Computed values

HSE06-D3(BJ)//r2SCAN+rVV10 with a ωB97M-V cluster correction predicts that the etch step (*Si)2(*SiH)SnF + HF(g) → (*Si)2SnF2 + *SiH2 (HF breaking the Sn-Si dimer bond; Sn in place of the reacting Si atom) on (100) silicon with a 2×1 dimer reconstruction and every dimer atom singly H-terminated (simulation cell of 1.18 nm²) (remark: not checked against measurements) has an adsorption energy before reaction (negative if bound) of -0.56 eV and a reaction energy (from the separated reactants to the product) of -0.52 eV.